Simulation summary

crystal & case & method & remark & result \\
\hline
theta-Al$_{2}$O$_{3}$ & nearest-neighbor Vac$_{\mathrm{Al}}$–Vac$_{\mathrm{O}}$ pair, charge 0, spin 1/2, on the Al site with 4 O at a mean 1.77 Å and the O site with 3 Al at a mean 1.83 Å, about Cs symmetry, nucleus: Al with 4 O at 1.75 to 1.81 Å, 3.13 Å from the atom with the most spin, mean of 2 alike & PBEsol on HSE06 geometries & - & quadrupole coupling constant C$_{Q}$(²⁷Al) 5.68 MHz; Voronoi spin population of the atom -0.001 electrons \\
2H-AlN & point defect Ge$_{\mathrm{Al}}$, charge 0, spin 1/2, about Cs symmetry, nucleus: Al with 4 N at 1.89 to 1.91 Å, 2.94 Å from the atom with the most spin, mean of 2 alike & HSE06 & this charge is never the stable one & quadrupole coupling constant C$_{Q}$(²⁷Al) -1.86 MHz; asymmetry parameter η 0.32; Voronoi spin population of the atom 0.027 electrons; s contribution to the site's PAW-sphere spin magnetisation -0.001 electrons; integrated d spin density inside the atomic PAW sphere 0.002 electrons \\